Simulation summary

At the r²SCAN+rVV10 level, La8As3PS4 (space group #166) shows a real permittivity ε′ at 633 nm of 5.2 and an ε″(633 nm) of 1.1.
According to HSE06, CaCoAs2O7 (space group #14) has a largest sphere-integrated Co moment magnitude of 2.60 μB.
According to HSE06, CeAg2Sc2S6 (space group C2/m) has a calculated band-gap energy of 1.82 eV.
At the r2SCAN level, Mn3Se2S2 (space group P-1) shows a largest sphere-integrated spin magnetic moment of 4.09 μB.